First-principles data

r2SCAN predicts that a Zr8C3N2(110) slab (C2/m) (outermost layer 2 Zr, subsurface CN) has a surface energy per unit area of 2.16 J/m^2.
r2SCAN predicts that CaFe2O4-type strontium indate has a heat of formation of -2.24 eV per atom.
r2SCAN with HSE06 band edges predicts that Mg at the Hf position (Mg_Hf) in baddeleyite-type hafnium oxide (remark: further charges may be stable) has a PL FWHM (300 K, electron capture, initial charge -1) of 0.69 eV.
r2SCAN+U predicts that a Fe2ScF9(01-11) slab (P-3m1) (outermost layer a half layer of F, subsurface Fe2ScF6, from the bulk band edges) has an electron affinity χ of 6.54 eV.
HSE06 predicts that Ge on C's site next to interstitial C in C (Fd-3m) (remark: Ge_C–C_i(-2) may not be converged) has an association energy for Fermi level at the conduction band minimum (energy cost of separating the pair) of 2.63 eV.
r2SCAN predicts that a random solid solution of CuSc0.767Al0.233O2 (P63/mmc) has a heat of formation of -2.49 eV per atom.
r2SCAN+rVV10 predicts that an anti-Ruddlesden-Popper Ca4Sb2O(101) slab (I4/mmm) (outermost layer a half layer of CaO, subsurface Ca) has a surface energy per unit area of 0.95 J/m^2.
DD-RSH-CAM predicts that N at the O position (N_O) in dolomite-type MgSn(BO3)2 (remark: further charges may be stable) has an E(3+/2+) - E_VBM of 1.56 eV, an E_CBM - E(3+/2+) of 6.30 eV, an E(2+/1+) - E_VBM of 2.49 eV, an E_CBM - E(2+/1+) of 5.36 eV, an E(1+/0) - E_VBM of 2.90 eV and an E_CBM - E(1+/0) of 4.95 eV.